Simulation summary

Task: estimate the PBE+D2 result for the (100) surface plane of CaMnSi (calcium manganese silicide) (P4/nmm) (9.8 Å film).
Answer: D(E) averaged from about 0.2 eV below to about 0.2 eV above EF 0.787 states/eV per atom, degree of spin polarisation around EF -18.14 % and largest single-site spin moment (m_max) 2.401 μ_B

Q: What does PBEsol give for the (11-20) surface of BaSrGa3Al (P3m1) (6.6 Å film)?
A: The average nearest-neighbor distance is 2.827 angstrom, the extent of the slab's atomic coordinates along the surface normal is 4.607 angstrom and the minimum distance between any two atoms is 2.557 angstrom.

Task: estimate the PBEsol result for Ba substituting for La in LaRu3Si2 (P6/mmm) (1 in 9).
Answer: unit-cell parameter a 5.896 angstrom, unit-cell edge length c 3.282 angstrom, mean dopant-site bond length (CN = 20) 3.410 angstrom and volume change per atom 0.816 %

Q: What does HSE06@PBE give for Al2PCl2Br (P2/m)?
A: The computed maximum bandgap in the neighbourhood of the Fermi energy is 2.738 eV and the computed HOMO-LUMO energy gap ΔEHL is 2.738 eV.

Q: What does r2SCAN give for ordered Na0.5Li0.5Ba0.5Ca2.5N (Amm2)?
A: The D(E) averaged from about 0.4 eV below to about 0.4 eV above EF is 0.550 states/eV per atom.

Q: What does r2SCAN give for Nb substituting for Hf (next to 2 S, 2 Se and 2 Te) in a sheet of Hf2SSe2Te (12.5% Nb)?
A: The vertical distance between the top and bottom atoms is 3.393 angstrom, the mean dopant-site bond length (CN = 6) is 2.657 angstrom and the relative change in area per atom is -1.756 %.

Q: What does PBE give for a pyrite-type ZnSe2(110) slab (8.8 Å film)?
A: The E_vac − E_VBM is 5.15 eV.

Task: estimate the PW91 result for a (010)-oriented film of InGaAlAs3 (indium gallium aluminum arsenide) (about 10 Å thick ({100} on the underlying tetragonal axes)).
Answer: E_vac − E_VBM 5.01 eV

Task: estimate the optB86b-vdW result for a neutral boron-on-phosphorus antisite in a sheet of BP (32-atom cell).
Answer: E_vac − E_VBM 5.46 eV

Task: estimate the SevenNet-l3i5 (machine-learned potential) result for L12 AuCu3.
Answer: enthalpy of formation -0.04 eV per atom
Experiment gives it a formation enthalpy of -26.8 kJ/mol, or -0.0694 eV/atom (L12).

Q: What does PBE+D3(BJ) give for a neutral selenium vacancy in NbSe2 (niobium selenide) (P63/mmc) (24-atom cell, Nb-rich)?
A: The ΔEf is 1.25 eV.

Task: estimate the PBE+D3(BJ) result for a rhombohedral perovskite BiAlO3(11-20) slab (8.1 Å film).
Answer: E_vac − E_VBM 5.27 eV

Task: estimate the PBE result for TiNbMoSi6 (P2).
Answer: D(E) averaged from about 0.4 eV below to about 0.4 eV above EF 0.329 states/eV per atom

Q: What does PBE+D3 give for a neutral tellurium vacancy in ordered ZnS0.6Te0.4 (C2) (40-atom cell, from the pure elements) (remark: doubtful: it includes the strain energy of another functional's geometry)?
A: The ΔEf is 2.85 eV.

Task: estimate the rev-vdW-DF2 result for a neutral Se vacancy (site 4 of 4) in W3MoSe8 (Pmm2) (24-atom cell).
Answer: computed maximum bandgap in the neighbourhood of the Fermi energy 0.373 eV and computed HOMO-LUMO energy gap ΔEHL 0.373 eV

Q: What does PBE0+D3(BJ) give for cubic CaTiO3 (Pm-3m)?
A: The computed maximum bandgap in the neighbourhood of the Fermi energy is 4.162 eV and the computed HOMO-LUMO energy gap ΔEHL is 4.162 eV.
As measured, CaTiO3 (orthorhombic perovskite, Pnma) has a band gap of 3.46 eV.

Q: What does HSE06+D3(BJ) give for KNa2AuO (potassium sodium gold oxide) (P4/mmm)?
A: The computed band gap is 1.63 eV.

Q: What does SevenNet-0 (machine-learned potential) give for the (10-10) surface plane of Sc2AlN3 (scandium aluminum nitride) (P-3m1) (5.4 Å film)?
A: The specific surface energy is 2.14 J m⁻².

Task: estimate the HSE03 result for an InBiGaAlSb4(100) slab (I-4) (9.6 Å film) (remark: doubtful: the cell's symmetry or starting geometry may have kept it from a lower structure).
Answer: E_vac − E_VBM 4.57 eV

Q: What does vdW-DF give for BaSrTiNbO6 (Pmmm)?
A: The D(E) averaged from about 0.4 eV below to about 0.4 eV above EF is 0.225 states/eV per atom.

Task: estimate the PBE+D3(BJ) result for a free-standing 2D crystal of ordered MoSe1.75S0.25 (R3m) (2 layers) (remark: doubtful).
Answer: E_vac − E_VBM 4.94 eV

Task: estimate the LAK result for the (100) surface of Li2GeO3 (Cmc21) (9.7 Å film) (remark: doubtful: it includes the strain energy of another functional's geometry).
Answer: specific surface energy 0.73 J m⁻²

Q: What does PBE give for MgHg2Zn3S6 (magnesium mercury zinc sulfide) (Cm)?
A: The unit-cell parameter a is 20.82 angstrom, the lattice parameter b is 3.984 angstrom and the unit-cell edge length c is 6.565 angstrom.

Task: estimate the r²SCAN+D3(BJ)-ATM result for a neutral oxygen vacancy (next to 2 Ti) in Sr2TiNbO6 (strontium titanium niobium oxide) (P4/mmm) (30-atom cell).
Answer: D(E) averaged from about 0.4 eV below to about 0.4 eV above EF 0.299 states/eV per atom